Simulation summary

V_O carrying 2 extra F atoms near the amorphous SiO$_{2}$/orthorhombic HfO$_{2}$(100) interface, 0.3 Å from interface 1, on the orthorhombic HfO$_{2}$ side by TASK (remark: one site in one model; a metastable level in HSE06; involves a charge at which the stack's own anions bond to each other; the same calculation in HSE06 missed its lab check) -> E$_{t}$ − E$_{V}$ (+2/+1, o-HfO$_{2}$) 0.67 eV